Computed values

When interstitial W in WSi2 (I4/mmm) is calculated with RPBE (remark: the same calculation in r2SCAN missed its lab check on diffusion in compounds; its lowest form is W on Si's site plus Si interstitial; a lower path may exist; may not be converged with the cell's size), the activation energy for diffusion in the basal plane (formation + migration), stoichiometric crystal at 300 °C is 10.54 eV and the Q∥c (formation plus migration), stoichiometric crystal at 300 °C is 11.60 eV.